Computed values

We ran GGA-PBEsol on GaIn6YN8 (P3m1, trigonal) (remark: without LO-TO splitting) and found that its highest-frequency Γ mode without LO–TO splitting is 643 cm⁻¹.